DFT results

Within hybrid DFT (HSE06), an O vacancy with added H and F near the interface of orthorhombic Hf0.5Zr0.5O2(100) on amorphous SiO2 (0.3 Å into the orthorhombic Hf0.5Zr0.5O2 from interface 1) (remark: one site in one model; a metastable level; this method missed its lab check) is found to have a thermodynamic transition level (+2/+1) with respect to the valence band maximum of orthorhombic Hf0.5Zr0.5O2 of 4.85 eV, a thermodynamic transition level (+1/0) with respect to the valence band maximum of orthorhombic Hf0.5Zr0.5O2 of 2.32 eV, a thermodynamic transition level (0/-1) with respect to the valence band maximum of orthorhombic Hf0.5Zr0.5O2 of 5.17 eV and a thermodynamic transition level (-1/-2) with respect to the valence band maximum of orthorhombic Hf0.5Zr0.5O2 of 4.99 eV.